Crystal; Symmetry; Case; Theory; Remark; Axial ⁹¹Zr hyperfine coupling b (A∥ = a + 2b) [MHz]
monoclinic zirconium(IV) oxide; -; Cr_{Zr} defect, charge +1, spin 1/2, about C1 symmetry, nucleus: Zr with 7 O at 2.06 to 2.31 Å, 3.33 Å from the atom with the most spin; DD-PBE0 on HSE06 geometries; "hardly checked against measurements for such a metal; the isotropic part lacks core polarization"; -1.05
HfZrO4; Pc; Mg on Hf's site next to W on Hf's site, polar orthorhombic phase, Hf and Zr in alternate (001) planes, charge -2, spin 1, about C1 symmetry, nucleus: Zr with 7 O at 2.03 to 2.26 Å, 3.4 Å from the atom with the most spin; hybrid DFT (HSE06); "hardly checked against measurements for such a metal; the isotropic part lacks core polarization"; 0.34